DFT results

LaGeBr (P-3m1) was studied in r2SCAN+rVV10, where its interlayer slip barrier per unit area equals 1.53 meV/Å² and its sliding energy barrier (higher value if there are two interlayer gaps) equals 1.53 meV/Å².